[r2SCAN with spin–orbit coupling] PdIrB (space group Fdd2, #43), r2SCAN cell and atomic positions, with b > a > c: mean Fermi velocity = 3.50 ×10⁵ m/s
[r2SCAN with spin–orbit coupling] PdLi2Sb (space group F-43m, #216), r²SCAN geometry: mean Fermi velocity = 8.47 ×10⁵ m/s
[LAK] Li3Pd (space group Fm-3m), r2SCAN structure: mean Fermi velocity = 9.37 ×10⁵ m/s
[r²SCAN] AlScAg2 (space group Fm-3m, #225), r²SCAN geometry: mean Fermi velocity = 6.78 ×10⁵ m/s
[LAK] Ru5Ta3B2 (space group P4/mbm, #127), r²SCAN geometry: mean Fermi velocity = 5.90 ×10⁵ m/s
[r²SCAN] PtYP (space group P-6m2, #187), r²SCAN geometry: mean Fermi velocity = 6.49 ×10⁵ m/s
[r²SCAN] cubic AuCsCl3, r²SCAN geometry (remark: without dispersion, so weakly bound layers or chains may lie too far apart): mean Fermi velocity = 8.91 ×10⁵ m/s
[LAK] Zr3Te (space group I-4, #82), r²SCAN geometry: mean Fermi velocity = 1.80 ×10⁵ m/s
[r2SCAN with spin–orbit coupling] AlAuLu (space group P-62m, #189), r²SCAN geometry: mean Fermi velocity = 5.17 ×10⁵ m/s
[HSE] V2Al5Ge5 (space group Cmcm), r2SCAN structure, axes a < c < b: mean Fermi velocity = 4.85 ×10⁵ m/s
[HSE] Ni3Hf (space group P63/mmc, #194), r²SCAN geometry: mean Fermi velocity = 5.01 ×10⁵ m/s
[LAK] IrLaGe (space group I41md, #109), r²SCAN geometry: mean Fermi velocity = 4.01 ×10⁵ m/s
[HSE] InPt (space group C2/m, #12), r2SCAN-relaxed structure, b < c < a: mean Fermi velocity = 9.02 ×10⁵ m/s
[HSE] Ni12Y2P7 (space group P-6, #174), r²SCAN geometry: mean Fermi velocity = 3.56 ×10⁵ m/s
[r²SCAN] Ni4YAs2 (space group P42/mnm, #136), r²SCAN geometry: mean Fermi velocity = 2.81 ×10⁵ m/s
[r²SCAN] Cu3P (space group P63cm), r2SCAN structure: mean Fermi velocity = 6.09 ×10⁵ m/s
[LAK] Nb3B4 (space group Immm, #71), r2SCAN-optimized geometry with lattice parameters a < b < c: mean Fermi velocity = 7.32 ×10⁵ m/s
[r2SCAN with spin–orbit coupling] CdPd5P (space group P4/mmm, #123), r²SCAN geometry: mean Fermi velocity = 6.64 ×10⁵ m/s
[LAK] Nb5Ba2O9 (space group P4/mmm, #123), r²SCAN geometry: mean Fermi velocity = 5.78 ×10⁵ m/s
[GGA-PBEsol] Hg3Ca5 (space group I4/mcm, #140), r²SCAN geometry: mean Fermi velocity = 3.45 ×10⁵ m/s
[r2SCAN with spin–orbit coupling] Cu2SrAs2 (space group I4/mmm, #139), r²SCAN geometry: mean Fermi velocity = 5.79 ×10⁵ m/s
[r2SCAN with spin–orbit coupling] Ir3Y2Ge5 (space group Ibam, #72), r2SCAN cell and atomic positions, with b > a > c: mean Fermi velocity = 3.29 ×10⁵ m/s
[GGA-PBEsol] Ga12PdY4 (space group Im-3m, #229), r²SCAN geometry: mean Fermi velocity = 6.58 ×10⁵ m/s
[LAK] MgAuGa (space group P-62m), r2SCAN structure: mean Fermi velocity = 10.2 ×10⁵ m/s